Simulation summary

At the r2SCAN+rVV10 level, manganese on the cobalt site (Mn_{Co}) in CoFe₂ (I4/mmm, no. 139) (1-in-9 replacement) (remark: doubtful) shows a total magnetic moment per cell of 66.53 μ_B.
According to rVV10, neutral copper at an interstitial site (Cuᵢ) in Br₃Mo (Pmmn, no. 59) (32-atom host supercell) (remark: doubtful) has a total magnetic moment per cell of 0.001 μ_B and a maximum spin magnetic moment on a single atom of 1.798 μ_B.
According to WC, a neutral scandium vacancy (V_{Sc}) (site 4 of 4) in GaInN₆Sc₄ (Pmm2, no. 25) (24-atom host supercell) (remark: doubtful) has a total magnetic moment per cell of 0.357 μ_B and a maximum spin magnetic moment on a single atom of 0.106 μ_B.
At the mBEEF level, oxygen on the chlorine site (O_{Cl}) (3-fold site) in Cl₃NY₂ (Pbcn, no. 60) (1-in-12 replacement) shows a total magnetic moment per cell of 1 μ_B and a maximum spin magnetic moment on a single atom of 0.573 μ_B.